solid Mn(C5H4I)(CO)3 (C5H4I has SMILES Ic1cc[cH-]c1), molecular crystal, space group P212121, 4 formula units per primitive cell / rev-vdW-DF2 / average length of the Mn–C bonds 2.009 Å / shortest intermolecular d(I···O) 3.17 Å / shortest intermolecular d(O···H) 2.46 Å / shortest intermolecular d(C···H) 2.90 Å / shortest intermolecular d(Mn···C) 4.14 Å